Computed values

ScTiNi4 (F-43m); DFT-r2SCAN; PDOS(E<sub>F</sub>) of scandium 3d orbitals per eV per atom of Sc 0.59; PDOS(E<sub>F</sub>) of titanium 3d orbitals per eV per atom of Ti 1.04; PDOS(E<sub>F</sub>) of nickel 3d orbitals per eV per atom of Ni 0.58
Zn<sub>2</sub>PtO<sub>4</sub> (#95); DFT-HSE06; calculated direct band gap 3.53 eV; bandgap calculated with spin–orbit coupling (SOC) 3.49 eV; calculated E<sub>g</sub>^dir (with SOC) 3.49 eV
C<sub>38</sub>H<sub>38</sub>O<sub>2</sub> (#2); r²SCAN+rVV10 shifted to the HSE06 gap; long-wavelength index of refraction 1.94; ε<sub>∞</sub> 3.77; refractive index at 589 nm 2.05; long-wavelength Δn 0.466; optical birefringence at 589 nm 0.644; direct absorption onset at α = 1 μm⁻¹ 1.98 eV
BaScPt<sub>2</sub>Ga<sub>2</sub> (#164); DFT-r2SCAN; spectral reflectance R(λ) at 450 nm 46 %; spectral reflectance R(λ) at 550 nm 49 %; spectral reflectance R(λ) at 633 nm 62 %; spectral reflectance R(λ) at 650 nm 61 %
CePd₂In₄ (Pnma); DFT-r2SCAN; Fermi-level density of states 0.38 per eV per atom
Nb<sub>4</sub>GaC<sub>2</sub>Sb (#187); DFT-r2SCAN; bandgap calculated with spin–orbit coupling (SOC) 0.00 eV
TaCuSi2 (P4/nmm); DFT-r2SCAN; volume per atom 14 Å^3/atom
Ba<sub>3</sub>AgNbS<sub>6</sub> (#167); r²SCAN+rVV10; volume per atom 26 Å^3/atom
Th<sub>2</sub>OsPt<sub>3</sub>Si<sub>4</sub> (#115); DFT-r2SCAN; spectral reflectance R(λ) at 450 nm 47 %; spectral reflectance R(λ) at 550 nm 51 %; spectral reflectance R(λ) at 633 nm 50 %; spectral reflectance R(λ) at 650 nm 50 %
Rb<sub>3</sub>Sr<sub>2</sub>PaSe<sub>6</sub> (#12); r²SCAN+rVV10; mean Rb Bader volume 29.2 Å^3; mean Sr Bader volume 19.7 Å^3; mean Pa Bader volume 20.2 Å^3; mean Se Bader volume 41.3 Å^3
HfPdAuIn (#216); DFT-r2SCAN; ω<sub>p</sub> 5.28 eV; square root of the mean-square Fermi velocity 7.13 ×10⁵ m/s; bulk resistivity × electron mean free path 13.0 ×10⁻¹⁶ Ω m²
Au5In2 (C2/m); DFT-r2SCAN; principal EFG component V<sub>zz</sub> at the In site 9.71 ×10²¹ V/m²; quadrupole asymmetry parameter for indium 0.89; magnitude of the In quadrupole coupling constant 181 MHz; highest NQR transition frequency for In 28.2 MHz
Ti<sub>2</sub>V<sub>3</sub>Mo<sub>4</sub> (#164); DFT-r2SCAN; Bader partial charge averaged over Ti sites 1.09 e; Bader partial charge averaged over V sites 0.47 e; Bader partial charge averaged over Mo sites -0.90 e
Na<sub>3</sub>CmF<sub>8</sub> (#139); DFT-r2SCAN; real relative permittivity (n² − k²) at 633 nm 2.5; absorptive part ε<sub>2</sub> of the complex permittivity for 633 nm light 0.71
Y<sub>3</sub>Ni<sub>2</sub> (#65); DFT-r2SCAN; absorption cross section per unit volume of a small sphere in water from 400 to 700 nm 19 μm²/μm³; absorption cross section per unit volume of a small sphere in water from 700 to 1350 nm 5.8 μm²/μm³
MgNiSn (#129); DFT-r2SCAN; DOS at E<sub>F</sub> with SOC 0.57 per eV per atom